{"compound": "K2AgAu", "space_group": "Cmcm", "method": "DFT-r2SCAN", "formation enthalpy [eV/atom]": -0.2}